- alpha-GeSe [Pnma, orthorhombic], tantalum interstitial defect: hybrid DFT (HSE06) (remark: this charge state isn't settled) nearest-neighbour distance d_NN of Ta (neighbour: Se), charge +4 2.52 Å, nearest-neighbour distance d_NN of Ta (neighbour: Se), charge +3 2.37 Å, nearest-neighbour distance d_NN of Ta (neighbour: Se), charge +1 2.45 Å, nearest-neighbour distance d_NN of Ta (neighbour: Se), charge -1 2.47 Å